{"compound": "diamond (C)", "system": "substitutional Te impurity (Te(C)), charge -1, 1 unpaired electron, Te relaxed off the site, no free-carrier scattering, 1e20 defects/cm³", "method": "PBEsol (partly with r2SCAN force constants) + T-matrix and Boltzmann transport", "remark": "the same calculation in r2SCAN missed its lab check on dopants that give free carriers; leaves out scattering by the defect's spin or reorientation; from a small supercell, whose images affect the defect strongly", "mean phonon-defect scattering rate from the mass change alone (4 THz) [ns⁻¹]": 8.4, "mean phonon-defect scattering rate from the mass change alone (6 THz) [ns⁻¹]": 210, "mean phonon-defect scattering rate from the mass change alone (8 THz) [ns⁻¹]": 690, "mean phonon-defect scattering rate from the mass change alone (12 THz) [ns⁻¹]": 92, "mean phonon-defect scattering rate from the mass change alone (16 THz) [ns⁻¹]": 58, "mean phonon-defect scattering rate from the mass change alone (24 THz) [ns⁻¹]": 80}
{"compound": "rutile SnO₂", "space_group": "P4₂/mnm", "system": "substitutional Sb impurity at the Sn site (Sb(Sn)), charge +1, no free-carrier scattering, 1e20 defects/cm³", "method": "PBEsol (partly with r2SCAN force constants) + T-matrix and Boltzmann transport", "remark": "the same calculation in r2SCAN missed its lab check on dopants that give free carriers", "mean phonon-defect scattering rate from the mass change alone (1.5 THz) [ns⁻¹]": 0.00071, "mean phonon-defect scattering rate from the mass change alone (2 THz) [ns⁻¹]": 0.0029, "mean phonon-defect scattering rate from the mass change alone (3 THz) [ns⁻¹]": 0.042, "mean phonon-defect scattering rate from the mass change alone (4 THz) [ns⁻¹]": 0.064, "mean phonon-defect scattering rate from the mass change alone (6 THz) [ns⁻¹]": 0.048, "mean phonon-defect scattering rate from the mass change alone (8 THz) [ns⁻¹]": 0.086}
{"compound": "monoclinic Ga₂O₃", "system": "substitutional Ge impurity at the Ga site (Ge(Ga)), tetrahedral Ga site, charge +1, no free-carrier scattering, 1e20 defects/cm³", "method": "PBEsol (partly with r2SCAN force constants) + T-matrix and Boltzmann transport", "remark": "the same calculation in r2SCAN missed its lab check on dopants that give free carriers", "mean phonon-defect scattering rate from the mass change alone (1.5 THz) [ns⁻¹]": 0.00088, "mean phonon-defect scattering rate from the mass change alone (2 THz) [ns⁻¹]": 0.0038, "mean phonon-defect scattering rate from the mass change alone (3 THz) [ns⁻¹]": 0.032, "mean phonon-defect scattering rate from the mass change alone (4 THz) [ns⁻¹]": 0.16, "mean phonon-defect scattering rate from the mass change alone (6 THz) [ns⁻¹]": 0.15}
{"compound": "diamond cubic Si", "space_group": "Fd-3m", "system": "Sb on Si's site, charge +1, no free-carrier scattering, 1e20 defects/cm³", "method": "r2SCAN + T-matrix and Boltzmann transport", "remark": "this method missed its lab check on dopants that give free carriers", "mean phonon-defect scattering rate from the mass change alone (1 THz) [ns⁻¹]": 0.35, "mean phonon-defect scattering rate from the mass change alone (1.5 THz) [ns⁻¹]": 2.4, "mean phonon-defect scattering rate from the mass change alone (2 THz) [ns⁻¹]": 14, "mean phonon-defect scattering rate from the mass change alone (3 THz) [ns⁻¹]": 320, "mean phonon-defect scattering rate from the mass change alone (4 THz) [ns⁻¹]": 89, "mean phonon-defect scattering rate from the mass change alone (6 THz) [ns⁻¹]": 62}
{"compound": "bixbyite In₂O₃", "system": "substitutional Zn impurity at the In site (Zn(In)), C2-symmetric In site, charge -1, no free-carrier scattering, 1e20 defects/cm³", "method": "r2SCAN + T-matrix and Boltzmann transport", "remark": "this method missed its lab check on dopants that give free carriers", "mean phonon-defect scattering rate from the mass change alone (0.5 THz) [ns⁻¹]": 0.0029, "mean phonon-defect scattering rate from the mass change alone (1 THz) [ns⁻¹]": 0.044, "mean phonon-defect scattering rate from the mass change alone (1.5 THz) [ns⁻¹]": 0.22, "mean phonon-defect scattering rate from the mass change alone (2 THz) [ns⁻¹]": 0.72, "mean phonon-defect scattering rate from the mass change alone (3 THz) [ns⁻¹]": 4.2, "mean phonon-defect scattering rate from the mass change alone (4 THz) [ns⁻¹]": 17}
{"compound": "zinc-blende InP", "system": "substitutional Na impurity at the In site (Na(In)), charge -2, no free-carrier scattering, 1e20 defects/cm³", "method": "HSE06 (partly with r2SCAN force constants) + T-matrix and Boltzmann transport", "remark": "the same calculation in r2SCAN missed its lab check on dopants that give free carriers", "mean phonon-defect scattering rate from the mass change alone (0.5 THz) [ns⁻¹]": 0.028, "mean phonon-defect scattering rate from the mass change alone (1 THz) [ns⁻¹]": 0.49, "mean phonon-defect scattering rate from the mass change alone (1.5 THz) [ns⁻¹]": 3.0, "mean phonon-defect scattering rate from the mass change alone (2 THz) [ns⁻¹]": 13, "mean phonon-defect scattering rate from the mass change alone (3 THz) [ns⁻¹]": 73}
{"compound": "zinc-blende GeSi", "system": "substitutional Hf impurity at the Ge site (Hf(Ge)), ordered model, neutral, Hf relaxed off the site, 1e20 defects/cm³", "method": "r2SCAN + T-matrix and Boltzmann transport", "remark": "this method missed its lab check; the real, disordered material conducts heat much less well", "mean phonon-defect scattering rate from the mass change alone (0.5 THz) [ns⁻¹]": 0.022, "mean phonon-defect scattering rate from the mass change alone (1 THz) [ns⁻¹]": 0.45, "mean phonon-defect scattering rate from the mass change alone (1.5 THz) [ns⁻¹]": 4.0, "mean phonon-defect scattering rate from the mass change alone (2 THz) [ns⁻¹]": 44, "mean phonon-defect scattering rate from the mass change alone (3 THz) [ns⁻¹]": 56, "mean phonon-defect scattering rate from the mass change alone (4 THz) [ns⁻¹]": 35}
{"compound": "diamond-cubic Ge", "system": "substitutional B impurity (B(Ge)), charge -1, no free-carrier scattering, 1e20 defects/cm³", "method": "r2SCAN + T-matrix and Boltzmann transport", "remark": "this method missed its lab check on dopants that give free carriers", "mean phonon-defect scattering rate from the mass change alone (0.5 THz) [ns⁻¹]": 0.0077, "mean phonon-defect scattering rate from the mass change alone (1 THz) [ns⁻¹]": 0.12, "mean phonon-defect scattering rate from the mass change alone (1.5 THz) [ns⁻¹]": 0.70, "mean phonon-defect scattering rate from the mass change alone (2 THz) [ns⁻¹]": 4.1, "mean phonon-defect scattering rate from the mass change alone (3 THz) [ns⁻¹]": 27, "mean phonon-defect scattering rate from the mass change alone (4 THz) [ns⁻¹]": 40}